{"compound": "splitting of CH2NH* into co-products CH2* and NH* on the (111) face of nickel", "method": "harmonic transition-state theory on rev-vdW-DF2", "remark": "this method missed its lab check on barriers", "base-10 logarithm of the forward reaction rate constant in s⁻¹ at 200 °C": 5.4, "base-10 logarithm of the forward reaction rate constant in s⁻¹ at 300 °C": 6.8, "base-10 logarithm of the forward reaction rate constant in s⁻¹ at 400 °C": 7.7, "300 °C reverse rate constant per site at unit coverages, log10(k/s⁻¹)": 1.7, "common logarithm of the reaction probability per molecule striking the surface from the gas at 300 °C": -0.1}
{"compound": "reaction Ru(cymene)(tmm)* + O* → Ru(cyclo[C(C(CH3)2)CHCHC(CH3)CHCH])(tmm)* + OH* on Ru(0001)", "system": "cymene: p-cymene, tmm: trimethylenemethane", "method": "harmonic transition-state theory on optB88-vdW//rev-vdW-DF2", "remark": "the same calculation in rev-vdW-DF2 missed its lab check on barriers; only an estimate, as no saddle converged", "log10 k_fwd (s⁻¹ per site, unit coverages) at 200 °C": -1.4, "log10 k_fwd (s⁻¹ per site, unit coverages) at 300 °C": 1.1, "log10 k_fwd (s⁻¹ per site, unit coverages) at 400 °C": 2.9, "300 °C reverse rate constant per site at unit coverages, log10(k/s⁻¹)": -18.6}
{"compound": "SiHCH2CHCH2* → CH2CHCH2* + SiH* reaction on silicon-terminated PtSi(011) (axes b < a < c)", "method": "harmonic transition-state theory on rev-vdW-DF2", "remark": "this method missed its lab check on barriers; the saddle has no imaginary mode on a rigid slab", "base-10 logarithm of the forward reaction rate constant in s⁻¹ at 200 °C": 7.6, "base-10 logarithm of the forward reaction rate constant in s⁻¹ at 300 °C": 8.8, "base-10 logarithm of the forward reaction rate constant in s⁻¹ at 400 °C": 9.6, "300 °C reverse rate constant per site at unit coverages, log10(k/s⁻¹)": 10.4}
{"compound": "cleavage of RhCl(CO)* into RhCl* and CO* on MnP-type RhSi(011) terminated by Si (axis convention b < a < c)", "method": "harmonic transition-state theory on r²SCAN+rVV10//rev-vdW-DF2", "remark": "the same calculation in rev-vdW-DF2 missed its lab check on barriers; the barrier may be far too high, as the path may not begin at the reactant's lowest pose", "base-10 logarithm of the forward reaction rate constant in s⁻¹ at 200 °C": 2.2, "base-10 logarithm of the forward reaction rate constant in s⁻¹ at 300 °C": 4.0, "base-10 logarithm of the forward reaction rate constant in s⁻¹ at 400 °C": 5.3, "300 °C reverse rate constant per site at unit coverages, log10(k/s⁻¹)": 10.4}
{"compound": "the reaction CHCHC* → CHC* + CH* on Co/Si-terminated CoSi(100)", "method": "harmonic transition-state theory on optB88-vdW//rev-vdW-DF2", "remark": "the same calculation in rev-vdW-DF2 missed its lab check on barriers", "base-10 logarithm of the forward reaction rate constant in s⁻¹ at 200 °C": -4.5, "base-10 logarithm of the forward reaction rate constant in s⁻¹ at 300 °C": -1.4, "base-10 logarithm of the forward reaction rate constant in s⁻¹ at 400 °C": 0.9, "300 °C reverse rate constant per site at unit coverages, log10(k/s⁻¹)": 3.7}
{"compound": "the reaction CCCC* → CCC* + C* on Mo(110)", "method": "harmonic transition-state theory on rev-vdW-DF2", "remark": "this method missed its lab check on barriers", "base-10 logarithm of the forward reaction rate constant in s⁻¹ at 200 °C": -1.2, "base-10 logarithm of the forward reaction rate constant in s⁻¹ at 300 °C": 1.3, "base-10 logarithm of the forward reaction rate constant in s⁻¹ at 400 °C": 3.1, "300 °C reverse rate constant per site at unit coverages, log10(k/s⁻¹)": 0.8}
{"compound": "surface reaction NBN_ads → BN_ads + N_ads on single-crystal Rh(111)", "method": "harmonic transition-state theory on optB88-vdW//rev-vdW-DF2", "remark": "the same calculation in rev-vdW-DF2 missed its lab check on barriers", "base-10 logarithm of the forward reaction rate constant in s⁻¹ at 200 °C": 1.6, "base-10 logarithm of the forward reaction rate constant in s⁻¹ at 300 °C": 3.6, "base-10 logarithm of the forward reaction rate constant in s⁻¹ at 400 °C": 5.0, "300 °C reverse rate constant per site at unit coverages, log10(k/s⁻¹)": 1.9}
{"compound": "dissociation AlH2(Me-amd)* → AlH2* + Me-amd* on the Al/Ir-terminated IrAl(110) surface", "system": "Me-amd: N,N'-dimethylacetamidinate", "method": "harmonic transition-state theory on rev-vdW-DF2", "remark": "this method missed its lab check on barriers; a bond is so stretched that an adsorbate may be little more than its pieces; the barrier may be far too high, as the path may not begin at the reactant's lowest pose; DFT didn't follow the whole path", "base-10 logarithm of the forward reaction rate constant in s⁻¹ at 200 °C": -8.5, "base-10 logarithm of the forward reaction rate constant in s⁻¹ at 300 °C": -5.3, "base-10 logarithm of the forward reaction rate constant in s⁻¹ at 400 °C": -3.0, "300 °C reverse rate constant per site at unit coverages, log10(k/s⁻¹)": 4.7}
{"compound": "the reaction Al(CH3)* → Al* + CH3* on Al-terminated Al3Ti(110)", "method": "harmonic transition-state theory on optB88-vdW//rev-vdW-DF2", "remark": "the same calculation in rev-vdW-DF2 missed its lab check on barriers", "base-10 logarithm of the forward reaction rate constant in s⁻¹ at 200 °C": 0.7, "base-10 logarithm of the forward reaction rate constant in s⁻¹ at 300 °C": 2.7, "base-10 logarithm of the forward reaction rate constant in s⁻¹ at 400 °C": 4.1, "300 °C reverse rate constant per site at unit coverages, log10(k/s⁻¹)": 7.2}
{"compound": "H loss from cyclo[C(CF3)CHC(CF3)OSiHO]* to the surface, giving cyclo[C(CF3)CHC(CF3)OSiO]* + H*, on Ir(211)", "method": "harmonic transition-state theory on optB88-vdW//rev-vdW-DF2", "remark": "the same calculation in rev-vdW-DF2 missed its lab check on barriers; the saddle is mainly another motion than the bond's breaking", "base-10 logarithm of the forward reaction rate constant in s⁻¹ at 200 °C": 8.6, "base-10 logarithm of the forward reaction rate constant in s⁻¹ at 300 °C": 9.4, "base-10 logarithm of the forward reaction rate constant in s⁻¹ at 400 °C": 9.9, "300 °C reverse rate constant per site at unit coverages, log10(k/s⁻¹)": 3.9}
{"compound": "the reaction CO2* → CO* + O* on W(110)", "method": "harmonic transition-state theory on optB88-vdW//rev-vdW-DF2", "remark": "the same calculation in rev-vdW-DF2 missed its lab check on barriers", "base-10 logarithm of the forward reaction rate constant in s⁻¹ at 200 °C": 11.9, "base-10 logarithm of the forward reaction rate constant in s⁻¹ at 300 °C": 12.2, "base-10 logarithm of the forward reaction rate constant in s⁻¹ at 400 °C": 12.3, "300 °C reverse rate constant per site at unit coverages, log10(k/s⁻¹)": -2.1, "common logarithm of the reaction probability per molecule striking the surface from the gas at 300 °C": 0.0}
{"compound": "CH2NH2_ads → CH2NH_ads + H_ads on silicon-terminated tetragonal WSi2(112)", "method": "harmonic transition-state theory on r²SCAN+rVV10//rev-vdW-DF2", "remark": "the same calculation in rev-vdW-DF2 missed its lab check on barriers", "base-10 logarithm of the forward reaction rate constant in s⁻¹ at 200 °C": 3.1, "base-10 logarithm of the forward reaction rate constant in s⁻¹ at 300 °C": 4.8, "base-10 logarithm of the forward reaction rate constant in s⁻¹ at 400 °C": 6.0, "300 °C reverse rate constant per site at unit coverages, log10(k/s⁻¹)": 0.1}
{"compound": "the reaction Si2H6* → SiH3SiH2* + H* on Ru/Si-terminated CsCl-type RuSi(110)", "method": "harmonic transition-state theory on RPBE//rev-vdW-DF2", "remark": "an adsorbate has partly split; it probably has a faster way to split", "base-10 logarithm of the forward reaction rate constant in s⁻¹ at 200 °C": 8.8, "base-10 logarithm of the forward reaction rate constant in s⁻¹ at 300 °C": 9.7, "base-10 logarithm of the forward reaction rate constant in s⁻¹ at 400 °C": 10.4}
{"compound": "CH3CHCH* → CH3CCH* + H* step on the Si-terminated IrSi(011) slab (axes b < a < c)", "method": "harmonic transition-state theory on rev-vdW-DF2", "remark": "this method missed its lab check on barriers", "base-10 logarithm of the forward reaction rate constant in s⁻¹ at 200 °C": 4.4, "base-10 logarithm of the forward reaction rate constant in s⁻¹ at 300 °C": 6.0, "base-10 logarithm of the forward reaction rate constant in s⁻¹ at 400 °C": 7.1, "300 °C reverse rate constant per site at unit coverages, log10(k/s⁻¹)": 5.6}
{"compound": "the reaction SiC* → C* + Si* on Al/Rh-terminated RhAl(110)", "method": "harmonic transition-state theory on RPBE//rev-vdW-DF2", "remark": "the saddle has no imaginary mode on a rigid slab", "base-10 logarithm of the forward reaction rate constant in s⁻¹ at 200 °C": 3.2, "base-10 logarithm of the forward reaction rate constant in s⁻¹ at 300 °C": 4.8, "base-10 logarithm of the forward reaction rate constant in s⁻¹ at 400 °C": 6.0, "300 °C reverse rate constant per site at unit coverages, log10(k/s⁻¹)": 9.3}
{"compound": "the reaction SiCl* → Cl* + Si* on Si-terminated C49-TiSi2(021) (axes a < c < b)", "method": "harmonic transition-state theory on optB88-vdW//rev-vdW-DF2", "remark": "the same calculation in rev-vdW-DF2 missed its lab check on barriers", "base-10 logarithm of the forward reaction rate constant in s⁻¹ at 200 °C": 4.7, "base-10 logarithm of the forward reaction rate constant in s⁻¹ at 300 °C": 6.0, "base-10 logarithm of the forward reaction rate constant in s⁻¹ at 400 °C": 7.0, "300 °C reverse rate constant per site at unit coverages, log10(k/s⁻¹)": 4.1}